compound & space group & system & theory & remark & result \\
\hline
ZnNi2Sb & Fm-3m & - & optB88-vdW & - & density of electronic states g(E) within roughly 0.2 eV on either side of the Fermi level 0.381 states/eV per atom; avg. Fermi velocity v$_F$ 6.402 10⁵ m/s \\
Lu$_2$AuCuGe$_2$ & No. 156 & using the Y$_2$AuCuGe$_2$ cell parameters & r²SCAN & - & density of electronic states g(E) within roughly 0.2 eV on either side of the Fermi level 0.185 states/eV per atom; Drude plasma energy ħω_p averaged over directions 1.676 eV; ω$_p$ (basal plane) 1.840 eV; direction-averaged ρλ 76.21 10⁻¹⁶ Ω m²; basal-plane ρλ 66.31 10⁻¹⁶ Ω m² \\
Ti$_2$NiAu & No. 99 & - & LDA & - & density of electronic states g(E) within roughly 0.2 eV on either side of the Fermi level 0.733 states/eV per atom; avg. Fermi velocity v$_F$ 2.995 10⁵ m/s \\
La$_2$InTe & No. 123 & - & HSE06 & - & density of electronic states g(E) within roughly 0.2 eV on either side of the Fermi level 0.720 states/eV per atom; avg. Fermi velocity v$_F$ 3.697 10⁵ m/s; stiffness matrix element C11 63.28 GPa; stiffness matrix element C12 72.49 GPa; stiffness matrix element C13 12.34 GPa; stiffness matrix element C33 123.3 GPa \\
La$_2$OsPd & No. 38 & - & PBEsol & doubtful: it relaxed to a cell whose proportions differ from the given one's by over 8% & density of electronic states g(E) within roughly 0.2 eV on either side of the Fermi level 0.433 states/eV per atom; modulus of rigidity (Hill average) 15.02 GPa; Young's modulus E in the Hill approximation 42.51 GPa; Poisson's ratio (Voigt–Reuss–Hill average) 0.415; longitudinal sound velocity v$_l$ (polycrystalline) 3.184 km/s; polycrystalline shear wave velocity 1.214 km/s \\
CsF$_2$ & No. 139 & - & MS1 & - & density of electronic states g(E) within roughly 0.2 eV on either side of the Fermi level 0.792 states/eV per atom; avg. Fermi velocity v$_F$ 2.940 10⁵ m/s \\
Pt6SiGe3 & C2/m & +0.8% uniaxial strain along [100] & r²SCAN & - & density of electronic states g(E) within roughly 0.2 eV on either side of the Fermi level 0.357 states/eV per atom; E(ε) − E(0) 0.470 meV atom⁻¹; uniaxial stress (tension positive) 1.119 GPa \\
LaRu$_2$Sb$_2$ & No. 139 & - & HSE06 & - & density of electronic states g(E) within roughly 0.2 eV on either side of the Fermi level 0.318 states/eV per atom; modulus of rigidity (Hill average) 66.98 GPa; Young's modulus E in the Hill approximation 170.6 GPa; stiffness matrix element C11 213.4 GPa; stiffness matrix element C12 97.16 GPa; stiffness matrix element C13 80.65 GPa \\
La$_2$Ni$_3$Ge & No. 187 & (0001) in-plane biaxial strain of -1% & PBEsol & - & density of electronic states g(E) within roughly 0.2 eV on either side of the Fermi level 0.694 states/eV per atom; E(ε) − E(0) 2.208 meV atom⁻¹; mean biaxial stress (tension positive) -1.885 GPa \\
Au$_2$AgCuIn$_2$ & No. 115 & - & LDA & - & density of electronic states g(E) within roughly 0.2 eV on either side of the Fermi level 0.377 states/eV per atom \\
MgScPt2Ga2 & P-3m1 & - & r²SCAN+rVV10 & - & density of electronic states g(E) within roughly 0.2 eV on either side of the Fermi level 0.403 states/eV per atom \\
Ba$_2$AuCu & No. 160 & +2.4% [1$\bar{1}$00] uniaxial strain, lateral dimensions fixed & r²SCAN+SOC & - & density of electronic states g(E) within roughly 0.2 eV on either side of the Fermi level 0.659 states/eV per atom; avg. Fermi velocity v$_F$ 3.467 10⁵ m/s \\
Ca$_2$Ag$_3$ & No. 164 & - & HISS & - & density of electronic states g(E) within roughly 0.2 eV on either side of the Fermi level 0.434 states/eV per atom \\
VWAl & I4mm & - & SOGGA & - & density of electronic states g(E) within roughly 0.2 eV on either side of the Fermi level 0.609 states/eV per atom; avg. Fermi velocity v$_F$ 3.096 10⁵ m/s; Drude plasma energy ħω_p averaged over directions 3.473 eV; ω$_p$ (basal plane) 3.277 eV; Drude plasma frequency for light polarized along c 3.835 eV; direction-averaged ρλ 15.67 10⁻¹⁶ Ω m² \\
Sn$_2$HfTe$_6$ & No. 12 & using the Sn$_2$TiTe$_6$ cell parameters & HSE03+SOC & - & density of electronic states g(E) within roughly 0.2 eV on either side of the Fermi level 0.505 states/eV per atom \\
Rh2As & Fm-3m & - & HSE06 & - & density of electronic states g(E) within roughly 0.2 eV on either side of the Fermi level 0.265 states/eV per atom; avg. Fermi velocity v$_F$ 10.74 10⁵ m/s \\
MoCuAl & No. 107 & - & r²SCAN+SOC & - & density of electronic states g(E) within roughly 0.2 eV on either side of the Fermi level 0.457 states/eV per atom; avg. Fermi velocity v$_F$ 4.985 10⁵ m/s \\
LaAuCuGa & No. 160 & - & HSE12s+SOC & - & density of electronic states g(E) within roughly 0.2 eV on either side of the Fermi level 0.542 states/eV per atom; avg. Fermi velocity v$_F$ 4.617 10⁵ m/s \\
La$_2$SnN & No. 166 & - & BEEF-vdW & - & density of electronic states g(E) within roughly 0.2 eV on either side of the Fermi level 0.431 states/eV per atom; avg. Fermi velocity v$_F$ 4.559 10⁵ m/s \\
WTlOBr$_4$ & No. 12 & (100) in-plane biaxial strain of -0.8% & r²SCAN+rVV10 & - & density of electronic states g(E) within roughly 0.2 eV on either side of the Fermi level 0.857 states/eV per atom; E(ε) − E(0) 1.594 meV atom⁻¹; mean biaxial stress (tension positive) -1.268 GPa \\
MgRuGa & No. 47 & - & r²SCAN+SOC & - & density of electronic states g(E) within roughly 0.2 eV on either side of the Fermi level 0.563 states/eV per atom \\
ordered W$_{0.5}$Mo$_{0.5}$Ru & No. 47 & - & HSE06 & - & density of electronic states g(E) within roughly 0.2 eV on either side of the Fermi level 0.823 states/eV per atom; avg. Fermi velocity v$_F$ 6.129 10⁵ m/s; modulus of rigidity (Hill average) 121.8 GPa; Young's modulus E in the Hill approximation 325.1 GPa; Poisson's ratio (Voigt–Reuss–Hill average) 0.335; longitudinal sound velocity v$_l$ (polycrystalline) 5.945 km/s \\
TiNbGe & No. 59 & using the TiMoGe cell parameters & HSE06 & - & density of electronic states g(E) within roughly 0.2 eV on either side of the Fermi level 0.465 states/eV per atom \\
MnCuZn$_6$ & No. 123 & - & PBEsol & doubtful: it relaxed to a cell whose proportions differ from the given one's by over 8% & density of electronic states g(E) within roughly 0.2 eV on either side of the Fermi level 0.412 states/eV per atom; spin polarization near the Fermi level -33.93 %; largest on-site spin moment 2.945 Bohr magnetons \\